Simulation summary

AuTe₂Cl(010) surface in Cmcm, top layer Cl, then 2 Te / r2SCAN+rVV10 / outer atoms move out from slab middle (Cl): -0.35 Å
CoMn(PO₄)₂(101̄) surface in P2₁/m, top layer 2 O, then O / r2SCAN+U / calculated gap at face: 0.99 eV
SrZr(PO₄)₂ in P1̄, Zrᵢ / DD-RSH-CAM / transition level above valence band (+4/+3): 4.45 eV / transition level below conduction band (+4/+3): 3.97 eV / transition level above valence band (-1/-2): 7.82 eV / transition level below conduction band (-1/-2): 0.60 eV
MnFeV4O12 in C2, neutral Fe vacancy, Fe-rich / r2SCAN+U / change of net moment: -2 μB